Calculated properties

monoclinic cesium rhodium oxide (Cs4RhO4) in C2/m was studied in HSE06, where its mean bond length at the Cs site for 4-fold coordination equals 2.987 Å.